We ran r²SCAN on Ti4V3 (P21/m) and found that its cell volume per atom is 16.2 Å^3/atom. We ran r2SCAN+rVV10 on KCaAsTe₃(111) (P2₁/c) and found that its specific surface energy is 0.31 J/m^2. We ran r2SCAN+rVV10, against HSE06's band edges on Ti on V's site in V2O5 (Pnma) and found that its donor energy level below the bottom of the conduction band is 1.64 eV, its acceptor energy level EA measured from the top of the valence band is 1.92 eV and its min(ET − EV, EC − ET) for the deepest defect level is 1.64 eV. We ran r²SCAN on the (10-12) surface plane of barium strontium niobium oxide Ba₃SrNb₂O₉ (P-3m1) and found that its specific surface energy is 0.70 J/m^2. When tetragonal indium(III) sulfide (start: r²SCAN) is calculated with GW (G0W0@r2SCAN), the calculated band gap Eg is 2.11 eV. Experimentally, it has a band gap of 1.96 eV. When double perovskite Sr₂CuIrO₆ is calculated with r2SCAN+U, the calculated Eg (direct) is 0.69 eV. When the Y-Pd-Ga compound YPdGa₃ (Pm-3m) is calculated with r2SCAN+rVV10, the net spin moment is 0.00 Bohr magnetons per atom. We ran r2SCAN+U on perovskite MnVO3 (Pnma) and found that its calculated band gap Eg is 0.42 eV. When lithium metasilicate (Cmc2₁) is calculated with G0W0@r2SCAN, the calculated electronic energy gap Eg in the G0W0 approximation is 8.98 eV. When the (10-1) surface plane of vanadium sulfide VS₃ (P2₁/m) is calculated with r2SCAN+rVV10, the specific surface energy is 0.35 J/m^2. We ran r²SCAN on the (211) surface plane of nickel silicide Ni₅Si₂ (P4/mmm) (spin-restricted) and found that its specific surface energy is 2.27 J/m^2. We ran r²SCAN on Y2NiRh4B4 (Fmmm) and found that its calculated band gap Eg is 0.00 eV. When the lithium iron titanium oxide Li₂FeTiO₄ (Cm) is calculated with r2SCAN+U, the enthalpy of formation is -2.48 eV per atom. When the (010) surface of Ca7Ge3O2 (Cmmm) is calculated with RPBE (remark: on (010), N next to Ca, H to Ca and Ge), the RPBE energy barrier for dissociative chemisorption of NH₃(g) is 0.46 eV, the DFT-RPBE NH₃ dissociation barrier relative to the adsorbed molecule is 1.05 eV and the DFT-RPBE transition state energy for dissociative chemisorption of NH₃ is 0.455 eV. When cubic lanthana is calculated with r2SCAN+rVV10, the net spin moment is 0.00 Bohr magnetons per atom. When CaNb3O6 (Immm) is calculated with r²SCAN, the max. atomic moment is 0.18 μ_B, the volume magnetization μ0M is 0.00 T and the energy of the lowest non-ferromagnetic order relative to the ferromagnetic state is -9 meV per magnetic atom.